Calculated properties

## CCHCH2CCCH2CH2CHO on Ru(0001)
rev-vdW-DF2 results
shortest C–Ru bond length between adsorbate and surface: 1.95 Å
shortest O–Ru bond length between adsorbate and surface: 2.14 Å
longest C–C bond in the adsorbed species: 1.53 Å
C-O bond length of the adsorbed species: 1.41 Å

## CH2 adsorbed on bare RuAl(110), coverage 1.00 per nm², intact
rev-vdW-DF2 results
shortest bond from adsorbate C to surface Ru: 2.10 Å